TiF₃⁺ + Cl + 2e⁻ channel in electron ionization of gaseous TiF₃Cl
functional: ωB97M-V//ωB97X-D3(BJ)
remark: not checked against measurements
thermodynamic threshold energy at 0 K: 13.37 eV